Simulation summary

Compound & Space group & System & expt. & Method & Result \\
\hline
wurtzite zinc sulphide & P6$_3$mc, hexagonal & - & - & PET-MAD-S 1.6+D3(BJ) (machine-learned potential) & lowest optical phonon at the zone centre (negative if imaginary) 67.66 cm⁻¹ \\
Mg$_3$Na$_2$P$_2$S & P4/mmm, tetragonal & under biaxial strain of -2.4% in the (001) plane, other dimensions fixed & - & SevenNet-0 (machine-learned potential) & lowest optical phonon at the zone centre (negative if imaginary) 58.95 cm⁻¹ \\
lead(II) selenide & - & nanosheet & - & rSCAN & lowest optical phonon at the zone centre (negative if imaginary) 141.7 cm⁻¹ \\
ordered Zr$_{0.5}$Ti$_{0.5}$O$_2$ & I$\bar{4}$m2, tetragonal & -1% (001) biaxial strain & - & DFT-PBE & lowest optical phonon at the zone centre (negative if imaginary) -140.6 cm⁻¹ \\
MnFe & P4/mmm & +1.6% uniaxial strain along [001] & - & MACE-MPA-0 (machine-learned potential) & lowest optical phonon at the zone centre (negative if imaginary) 79.00 cm⁻¹ \\
SnPtTe4 & P-3m1 & - & - & optB88-vdW & lowest optical phonon at the zone centre (negative if imaginary) 29.35 cm⁻¹ \\
rutile (titania) & - & +1% strain applied along the [001] axis & - & GFN1-xTB (tight binding) & lowest optical phonon at the zone centre (negative if imaginary) -189.8 cm⁻¹ \\
aluminum nitride & F$\bar{4}$3m, cubic & -1.6% (001) biaxial strain & unstrained AlN (zinc blende, F-43m): electronic permittivity = 4.2 & DFT-r2SCAN & lowest optical phonon at the zone centre (negative if imaginary) 672.4 cm⁻¹; mean electronic relative permittivity 4.237 \\
Hf$_2$SnSiO$_8$ & I$\bar{4}$m2, tetragonal & - & - & r²SCAN+D3(BJ)-ATM & lowest optical phonon at the zone centre (negative if imaginary) 47.66 cm⁻¹; mean electronic relative permittivity 4.002; long-wavelength refractive index (mean over directions) 2.001; birefringence (extraordinary less ordinary index) 0.106 \\
germanium monosulfide & - & nanosheet & - & SevenNet-0 (machine-learned potential) & lowest optical phonon at the zone centre (negative if imaginary) 59.09 cm⁻¹ \\
copper gallium oxide & P6$_3$/mmc, hexagonal & same cell size and shape as CuInO$_2$ & - & PET-OMat-S (machine-learned potential) & lowest optical phonon at the zone centre (negative if imaginary) 47.01 cm⁻¹ \\
ordered Sc$_{0.75}$In$_{0.25}$N & Cmmm, orthorhombic & +2.4% (001) biaxial strain & - & DFT-PBEsol & lowest optical phonon at the zone centre (negative if imaginary) 126.1 cm⁻¹ \\
Co2P & Fm-3m & +0.75% biaxial strain in the (001) plane & - & DFT (LDA) & lowest optical phonon at the zone centre (negative if imaginary) 301.1 cm⁻¹ \\
Pb$_2$NI & R$\bar{3}$m, rhombohedral & - & - & PET-MAD-S 1.6 (machine-learned potential) & lowest optical phonon at the zone centre (negative if imaginary) 47.80 cm⁻¹ \\
LuAgOS & I-4m2 & - & - & SevenNet-0 (machine-learned potential) & lowest optical phonon at the zone centre (negative if imaginary) -223.3 cm⁻¹ \\
monoclinic nickel diphosphide & - & under biaxial strain of +1.6% in the (100) plane, other dimensions fixed & - & MACE-MPA-0+D3(BJ) (machine-learned potential) & lowest optical phonon at the zone centre (negative if imaginary) 165.7 cm⁻¹ \\
SnSi3Ge4 & Pmm2 & - & - & DFT-PBE & lowest optical phonon at the zone centre (negative if imaginary) 58.80 cm⁻¹ \\
carbon & - & nanosheet & - & PET-MAD-S 1.6 (machine-learned potential) & lowest optical phonon at the zone centre (negative if imaginary) 811.2 cm⁻¹ \\
Ba3ZrSn2O9 & P4/mmm & - & - & SevenNet-l3i5 (machine-learned potential) & lowest optical phonon at the zone centre (negative if imaginary) 72.25 cm⁻¹ \\
zinc-blende cadmium sulphide & F$\bar{4}$3m, cubic & +0.75% (110) biaxial strain & - & DFT-PBEsol & lowest optical phonon at the zone centre (negative if imaginary) 230.7 cm⁻¹ \\
Cs$_5$AgTe$_3$ & P$\bar{6}$2m, hexagonal & - & - & PET-OMat-S (machine-learned potential) & lowest optical phonon at the zone centre (negative if imaginary) 16.75 cm⁻¹ \\
O3-type sodium chromium disulfide & - & - & - & DFT-r2SCAN & lowest optical phonon at the zone centre (negative if imaginary) 149.3 cm⁻¹ \\
4H-silicon carbide & - & - & - & RPBE & lowest optical phonon at the zone centre (negative if imaginary) 194.2 cm⁻¹ \\
CdCuS$_2$ & R3m, rhombohedral & - & - & MACE-MPA-0 (machine-learned potential) & lowest optical phonon at the zone centre (negative if imaginary) 31.65 cm⁻¹ \\
In$_3$AsSb$_2$ & I$\bar{4}$m2, tetragonal & - & - & DFT-PBE & lowest optical phonon at the zone centre (negative if imaginary) 39.36 cm⁻¹ \\
Cs$_2$GeI$_6$ & Fm$\bar{3}$m, cubic & - & - & SevenNet-0 (machine-learned potential) & lowest optical phonon at the zone centre (negative if imaginary) 16.97 cm⁻¹ \\
TiSiO4 & F-43m & at 5 GPa & - & PET-OMat-S (machine-learned potential) & lowest optical phonon at the zone centre (negative if imaginary) -113.0 cm⁻¹ \\
Sr2Zr2TeSe5 & Amm2 & - & - & MACE-MPA-0 (machine-learned potential) & lowest optical phonon at the zone centre (negative if imaginary) -32.75 cm⁻¹ \\
PbSi$_{11}$ & Cm, monoclinic & - & - & GFN1-xTB (tight binding) & lowest optical phonon at the zone centre (negative if imaginary) 37.60 cm⁻¹ \\
half-Heusler MnPtSb & - & - & - & DFT-r2SCAN & lowest optical phonon at the zone centre (negative if imaginary) 162.4 cm⁻¹ \\
YAlN$_2$ & P$\bar{6}$m2, hexagonal & - & - & MACE-MPA-0 (machine-learned potential) & lowest optical phonon at the zone centre (negative if imaginary) -382.8 cm⁻¹ \\
HfCo3P2 & P6/mmm & - & - & DFT-PBE & lowest optical phonon at the zone centre (negative if imaginary) 67.82 cm⁻¹ \\